Computed values

upward diffusion of subsurface fluorine at the Co/Si-terminated (110) facet of CoSi₂ (F overlayer of areal density 4.9 nm⁻² (4 atoms per cell), most weakly held atom rising from its optimal site 2.15 to 4.3 Å beneath the surface to its optimal site no more than 2.15 Å beneath it, remainder left adsorbed) was studied in RPBE + harmonic transition-state theory on rescaled rev-vdW-DF2 geometries and vibrations (remark: not checked against measurements; metastable, as a structure with another adatom moved lies lower), where its decimal logarithm of the rate constant k in reciprocal seconds at 200 °C equals 3.6, its decimal logarithm of the rate constant k in reciprocal seconds at 300 °C equals 5.2 and its decimal logarithm of the rate constant k in reciprocal seconds at 400 °C equals 6.4.

Within PBEsol, ZrO₂ (Pca2₁) doped with Ti at 12.5% of the cation sublattice ((111) thin film, in-plane biaxial strain +2%, one Zr₂₈Ti₄O₆₄ quasirandom supercell, homogeneous ferroelectric switching with the path passing through the tetragonal polymorph) (remark: not checked against measurements; the polar phase is strongly distorted) is found to have a polarisation switching barrier of 29.6 meV per formula unit, an energy difference between the reversed and initial states at fixed dopant positions of 11.4 meV per formula unit and a half the switched polarization along c of 41.8 μC/cm2.

Within r²SCAN+rVV10//rev-vdW-DF2, the reaction Ir(CH2CHCHCH2)(Cp)* + O* → Ir(CH2CHCHCH2)* + cyclo[CH(O)CHCHCHCH]* on Ir(100) (remark: the same calculation in rev-vdW-DF2 missed its lab check; the path may rise further; only an estimate, as no saddle converged) is found to have an E_TS − E_IS, with the reactants adsorbed separately as the initial state of 0.32 eV.

Within r²SCAN, the Hᵢ–F_O complex in wurtzite BeO (charge -2, Cs symmetry, local vibrational mode: the 2nd highest of 3) is found to have a fraction of the mode's kinetic energy localized on the defect's H atom of 0.96 and an angle of the mode eigenvector to the crystallographic c axis at the defect's hydrogen atom of 80 degrees.

interstitial H in amorphous In-Ga-Sn oxide (In:Ga:Sn = 4:1:1) (155-atom sample no. 2, Fermi level at the conduction band minimum, against ½H2) was studied in HSE06 (relaxed in HSE06) (remark: a learned potential made the glass; not checked against measurements; includes a lasting rearrangement of the glass), where its minimum formation energy across sites in the -1 charge state (O–H configuration with two electrons trapped nearby) equals -0.47 eV.

Within r²SCAN, the Li_Mg–B_Mg complex in MgO in Fm3̄m, no. 225 (charge state 0) (remark: such values missed their lab check) is found to have an initial-state contribution to the O 1s XPS binding-energy shift from the pristine crystal, averaged over 2 atoms 3.9 Å from the defect centre of -0.77 eV.

An In atom (with a share of the trapped electrons; neighbours O at 2.17, 2.20, 2.23 and 2.44 Å; nearest metal In at 2.83 Å; 1.68 Å from the defect) at an O vacancy (charge 0; the missing O was bonded to 2 In and 1 Ga; nearest metals In at 1.7 Å, In at 1.9 Å, Ga at 2.0 Å, In at 3.6 Å and In at 3.8 Å) in amorphous InGaO_x (In/Ga = 2/1) was studied in HSE06 ΔSCF on r²SCAN geometries (remark: not checked against measurements; a learned potential made the glass), where its In 3d BE shift vs. mean In BE of the defect-free film equals -0.41 eV.

Within harmonic transition-state theory on rev-vdW-DF2, Rh(CH₃)(CO)₂* → Rh(CO)₂* + CH₃* on Rh(100) (remark: this method missed its lab check on barriers) is found to have a log10(k_f/s⁻¹) at 200 °C of 12.3, a log10(k_f/s⁻¹) at 300 °C of 12.4, a log10(k_f/s⁻¹) at 400 °C of 12.4 and a log10 of the reverse rate coefficient in s⁻¹ per surface site at 300 °C, for unit coverages of the reacting species of 10.5.

A Cu_Ti center in rutile TiO₂ in P4₂/mnm, no. 136 (spin-polarized, total moment 5 μB at charge state +2 and 4 μB at charge state +1, not the lowest-energy structure but a metastable one at charge state +1) was studied in DD-r²SCAN (remark: the same atoms are lower as another defect; depends on the cell's size; the host also self-traps holes; such values missed their lab check), where its E_opt (vertical), hole photoionization to the valence band from charge +2 equals 1.61 eV.

An In atom (bonded to 5 O; 2.73 Å from the defect) at interstitial H (charge +1; as a hydroxyl; nearest metals Zn at 2.4 Å, Zn at 2.5 Å, Zn at 2.5 Å, Zn at 2.6 Å and In at 2.7 Å) in amorphous InZnO_x (In/Zn = 1/5) was studied in r²SCAN (remark: not checked against measurements; a learned potential made the glass; without the cell's charged background, about 0.2 eV higher per unit of positive charge; with the core hole its sign may differ), where its initial-state chemical shift of the In 1s binding energy from its mean in the defect-free film equals 0.10 eV and its initial-state In 1s core-level binding energy shift relative to the same atom in the defect-free structure equals 0.04 eV.

Within r²SCAN, the (001) facet of ZrO₂ in P4₂/nmc, no. 137 (tetragonal structure, 15.7 Å slab, cut between atomic planes 0.56 Å apart, with O outermost on both sides, reconstructed in a cell of 3.60 × 7.20 Å, for the outermost O atom) is found to have a Bader charge of -1.28 e and a shortest oxygen-zirconium distance of 1.988 Å.

Within HSE06, interstitial Ta in α-Al2O3 in R-3c (charge -1, spin 1, about C1 symmetry, nucleus: Al with 3 O at 1.78 to 1.90 Å, 2.61 Å from the atom with the most spin) (remark: this charge is never the stable one; the ground state is unsure) is found to have a quadrupole coupling constant C_Q(²⁷Al) of -12.5 MHz, an EFG asymmetry (V_xx − V_yy)/V_zz of 0.13, a spin density integrated over the atom's Voronoi cell of 0.093 electrons, a s-projected spin magnetization within the atom's PAW sphere of 0.010 electrons, an atomic p spin population ρ_p (PAW sphere) of 0.018 electrons and an atomic d spin population ρ_d (PAW sphere) of 0.009 electrons.